DFT results

With PBEsol, we obtain for orthorhombic TiZr2Pb3O9 (space group #38) a lattice parameter along the a axis of 4.055 Å, a unit-cell parameter b of 5.753 Å, a lattice parameter c of 17.66 Å, a calculated density of 8.030 g cm⁻³ and an average nearest-neighbour interatomic distance of 2.056 Å.
Calculations on rhombohedral Zr3Hf2CN4 (space group #166) with rSCAN (remark: doubtful: it includes the strain energy of another functional's geometry) yield an enthalpy of formation of -1.87 eV atom⁻¹.
Calculations on BaBiO2Cl (space group Cmcm) (+2% biaxial strain in the (001) plane, other dimensions held) with LDA yield an electron band mass of 0.84 m0.
With MACE-MPA-0 (machine-learned potential), we obtain for orthorhombic PdPt3Ni2Si3 (space group #38) a Voigt–Reuss–Hill shear modulus of 33.96 GPa, a VRH Young's modulus of 95.11 GPa, a νH of 0.400, a longitudinal wave speed cL in a polycrystal of 4.137 km s⁻¹, an aggregate shear-wave velocity VS of 1.687 km s⁻¹ and an elastic Debye temperature θD of 237.0 K.
With PET-OMAD-S (machine-learned potential), we obtain for rhombohedral Sn3WS8 (space group #166) ((0001) biaxial strain, ε = -2.4%) a strain energy of 5.880 meV atom⁻¹ and a mean in-plane stress σ∥ (positive = tensile) of -1.837 GPa.
Calculations on a 2D slab of AuC12 with LDA yield a work function of 4.90 eV.
With AM05, we obtain for tetragonal caesium lead iodide (space group #140) (+3.6% axial strain along [100] at fixed cross-section) a directionally averaged hole effective mass (harmonic mean) of 0.227 m0, a strain energy of 3.741 meV atom⁻¹ and a uniaxial tensile stress (negative in compression) of 0.656 GPa.
With PBE+D3(BJ), we obtain for monoclinic MoW3Te8 (space group #6) (+2.25% shear, axes [001] and [100]) a calculated Eg of 0.00 eV.
Calculations on monoclinic AlGa2NAs2 (space group #8) with PET-OMat-S (machine-learned potential) yield an enthalpy of formation of -0.35 eV atom⁻¹.
Calculations on monoclinic Ga3InP3As (space group #8) (-3% equibiaxial strain in (001), other strain components zero) with LDA yield an electron band mass of 0.12 m0.
Calculations on rhombohedral AlIn5N6 (space group #146) with HSE06@PBE yield a calculated Eg of 1.04 eV.
With HSE06, we obtain for a sheet of NiBr2 an ionization potential of 7.18 eV.
With PBE, we obtain for tetragonal GaMn6Ge (space group #123) an enthalpy of formation of -0.01 eV atom⁻¹.
Calculations on PdNiGe2 (space group Pmn21) (+1% uniaxial strain along [010]) with PBE yield a lattice parameter along the a axis of 3.478 Å, a unit-cell parameter b of 5.733 Å, a lattice parameter c of 6.123 Å, a calculated density of 8.442 g cm⁻³, an average nearest-neighbour interatomic distance of 2.440 Å and a shortest Ni nearest-neighbour distance of 2.444 Å.
With PBEsol, we obtain for hexagonal MgNi4Si (space group #187) (external pressure of 10 GPa) an electronic density of states near the Fermi level (within about 0.2 eV) of 0.572 states/eV per atom.
With SevenNet-l3i5+D3(BJ) (machine-learned potential), we obtain for triclinic Hf2N2O (space group #2) a mean atomic volume of 12.4 Å³/atom.